Simulation summary

MS2 run on AlScCu2O4 (space group R-3m), 1 + 1 superlattice finished: volume = 11 Å³ per atom
r2SCAN run on Hf2GaB (space group R3m) finished: density = 10.38 g/cm³, mean distance to the nearest neighbour = 2.495 Å, lattice constant a = 3.375 Å, lattice constant c = 21.28 Å, mean distance from B to its 6 nearest neighbours = 2.336 Å
HSE06 run on Al2Cu2Ni2ZrHf (space group P3m1), 1 + 1 superlattice finished: density of states within about 0.4 eV of the Fermi level = 0.364 states/eV per atom
HSE06 run on Mn2FeAl (space group P4/mmm) finished: net magnetic moment = 2.3 μB per atom
PBEsol run on Ta2Nb2Mn3Fe (space group Pmm2), 2 + 2 superlattice finished: volume = 14 Å³ per atom
rVV10 run on Ga2Mn2Se5, atomically thin sheet, two layers, parallel, Se over Se finished: net magnetic moment = 1.0 μB per atom
PBEsol+DMFT run on NiAs-type TiS finished: calculated band gap = 0.0 eV
SCAN run on rhombohedral NbKO3 (space group R3m) finished: mean electron effective mass = 0.95 electron masses